Simulation summary

* the aqueous cleavage of the Si-H bond of SiH(SiH3)2-H (a cluster model of silicon) by NH3, 3 further explicit waters, etchant at 1 mol/L, direct path with no adduct: PBE0-D3(BJ)/SMD//B3LYP-D4 (remark: this method missed its lab check; rough, as its top isn't a saddle) ΔG‡(25 °C, largest rise from reactants or any earlier minimum) 155.5 kJ/mol, log10 of the per-bond transition state theory rate in s⁻¹ at 25 °C in 1 M etchant -14.4